First-principles data

compound; case; method; remark; CTL (+3/+1) relative to the m-HfO2 VBM [eV]; CTL (+1/0) relative to the m-HfO2 VBM [eV]
V_O–NH complex near the m-HfO2(001)/a-SiO2 interface; 2.0 Å into the amorphous SiO2 from interface 1; HSE; "one site in one model; this method missed its lab check"; 1.83; 1.90